| Crystal | Space group | Case | Theory | Result |
|---|---|---|---|---|
| ordered Hf$_{0.25}$Zr$_{0.5}$Ti$_{0.25}$O$_{2}$ | Amm2 | under 4 GPa pressure | PBE | d$_{max}$ from Zr to its first coordination shell 2.071 Å; relative volume change -2.436 % |
| ZrSnS$_{4}$ | P2/m | under 1 GPa pressure | PBE+D3(BJ) | d$_{max}$ from Zr to its first coordination shell 2.597 Å; relative volume change -2.734 % |
| ordered Hf$_{0.25}$Zr$_{0.75}$O$_{2}$ | Pmm2 | (001) biaxial strain, ε = +2% | PBE | d$_{max}$ from Zr to its first coordination shell 2.102 Å; out-of-plane strain ε$_{⊥}$ for the (001) orientation -0.741 % |
| ordered Hf$_{0.5}$Zr$_{0.5}$N | Pmma | - | r2SCAN | d$_{max}$ from Zr to its first coordination shell 2.280 Å |
| zirconium tetrachloride | P2/c | uniaxially strained by -4.5% along [010] | PBE+D3(BJ) | d$_{max}$ from Zr to its first coordination shell 2.660 Å; average transverse strain 1.123 % |
| MnP-type zirconium monotelluride | - | - | PBE | d$_{max}$ from Zr to its first coordination shell 3.252 Å |
| ordered Hf$_{0.75}$Zr$_{0.25}$O$_{2}$ | Cmmm | under 7.5 GPa pressure | r2SCAN | d$_{max}$ from Zr to its first coordination shell 2.181 Å; relative volume change -2.567 % |
| Pb4Zr2Sb2O13 | Imm2 | at 6 GPa | r2SCAN | d$_{max}$ from Zr to its first coordination shell 2.094 Å; relative volume change -3.836 % |
| ordered Zr$_{0.5}$Ti$_{0.5}$Si | Pmn2$_{1}$ | (010) biaxial strain, ε = -0.8% | PBE | d$_{max}$ from Zr to its first coordination shell 2.954 Å; out-of-plane strain ε$_{⊥}$ for the (010) orientation 0.687 % |
| ZrSnO4 | C2 | +1.5% biaxial strain in the (001) plane | r2SCAN | d$_{max}$ from Zr to its first coordination shell 1.959 Å; out-of-plane strain ε$_{⊥}$ for the (001) orientation -0.193 % |
| ordered Hf$_{0.5}$Zr$_{0.5}$Se$_{1.25}$Te$_{0.75}$ | Pm | (100) biaxial strain, ε = +2.4% | PBE+D3(BJ) | d$_{max}$ from Zr to its first coordination shell 2.926 Å; out-of-plane strain ε$_{⊥}$ for the (100) orientation -0.992 % |
| ordered Hf$_{0.5}$Zr$_{0.5}$ReSi | Amm2 | uniaxially strained by -1.5% along [100] | PBE | d$_{max}$ from Zr to its first coordination shell 2.998 Å; average transverse strain 0.409 % |
| ZrPtS$_{4}$ | C2/m | uniaxially strained by +0.8% along [001] | rVV10 | d$_{max}$ from Zr to its first coordination shell 2.605 Å; average transverse strain -0.219 % |
| ordered PbZr$_{0.5}$Hf$_{0.5}$O$_{3}$ | Pmm2 | (001) biaxial strain, ε = -1% | r2SCAN | d$_{max}$ from Zr to its first coordination shell 2.300 Å; out-of-plane strain ε$_{⊥}$ for the (001) orientation 1.134 % |
| CaZrC$_{4}$ | P-1 | - | PBEsol | d$_{max}$ from Zr to its first coordination shell 2.538 Å |
| ordered SrZr$_{0.25}$Ti$_{0.75}$O$_{3}$ | Pmmm | (010) biaxial strain, ε = +1% | r2SCAN | d$_{max}$ from Zr to its first coordination shell 2.079 Å; out-of-plane strain ε$_{⊥}$ for the (010) orientation -0.634 % |
| ordered Si$_{0.5}$Ge$_{0.5}$ZrO$_{4}$ | Pmm2 | under 2 GPa pressure | PBE+D3(BJ) | d$_{max}$ from Zr to its first coordination shell 2.009 Å; relative volume change -2.184 % |
| Hf$_{4}$Zr$_{2}$C$_{3}$N$_{3}$ | Cm | (010) biaxial strain, ε = -2.4% | PBE | d$_{max}$ from Zr to its first coordination shell 2.356 Å; out-of-plane strain ε$_{⊥}$ for the (010) orientation 1.375 % |
| ZrPdNi2Si4 | Pm | +4.5% biaxial strain in the (001) plane | PBEsol | d$_{max}$ from Zr to its first coordination shell 3.272 Å; out-of-plane strain ε$_{⊥}$ for the (001) orientation -7.153 % |
| ordered Zr$_{0.5}$Ti$_{0.5}$O$_{2}$ | Pc | (010) biaxial strain, ε = -2.4% | LDA | d$_{max}$ from Zr to its first coordination shell 2.166 Å; out-of-plane strain ε$_{⊥}$ for the (010) orientation 2.785 % |
| ordered Hf$_{0.25}$Zr$_{0.25}$Ti$_{0.5}$O$_{2}$ | C222 | uniaxially strained by +1.2% along [001] | PBEsol | d$_{max}$ from Zr to its first coordination shell 2.158 Å; average transverse strain -0.497 % |
| ordered Hf$_{0.5}$Zr$_{0.5}$TaSe$_{4}$ | P2/m | (001) biaxial strain, ε = +1.5% | r2SCAN+D3(BJ) | d$_{max}$ from Zr to its first coordination shell 2.693 Å; out-of-plane strain ε$_{⊥}$ for the (001) orientation -0.680 % |
| ordered Zr$_{0.5}$Ti$_{0.5}$H | Pmmm | - | PBEsol | d$_{max}$ from Zr to its first coordination shell 2.013 Å |
| ZrPtSe4 | P2/m | +1.5% uniaxial strain along [100] | PBE+D3(BJ) | d$_{max}$ from Zr to its first coordination shell 2.687 Å; average transverse strain -0.246 % |